First-principles data

- La3RhIn3Sn2 (P31m): r2SCAN+SOC density of states within about 0.4 eV of the Fermi level 0.424 states/eV per atom
- YHfCo4 (F-43m), neutral cobalt monovacancy (VCo), supercell of 24 atoms: PBEsol density of states within about 0.4 eV of the Fermi level 1.225 states/eV per atom, spin polarisation near the Fermi level -31.27 %, largest spin moment on one atom 0.785 μB
- TaPd2Cu (I4/mmm): r2SCAN density of states within about 0.4 eV of the Fermi level 0.504 states/eV per atom
- Ba2Pt4Ga3Sn (P-4m2), neutral platinum monovacancy (VPt) (site 1 of 3), supercell of 30 atoms: r2SCAN density of states within about 0.4 eV of the Fermi level 0.472 states/eV per atom
- Nb3S4 (P63/m), carbon substitutional on sulfur (CS) (4-fold site), dopant: C, 6.25%: r2SCAN+SOC density of states within about 0.4 eV of the Fermi level 0.326 states/eV per atom
- Co4PtNi4 (I4/mmm), neutral nickel monovacancy (VNi), supercell of 27 atoms: r2SCAN density of states within about 0.4 eV of the Fermi level 0.889 states/eV per atom, spin polarisation near the Fermi level -67.92 %, net spin moment of the cell 32.08 μB, largest spin moment on one atom 2.071 μB
- Sc4B7C (Pmm2), mid pair: SCAN density of states within about 0.4 eV of the Fermi level 0.260 states/eV per atom
- LaZnC (C2/m): HSE06 density of states within about 0.4 eV of the Fermi level 0.568 states/eV per atom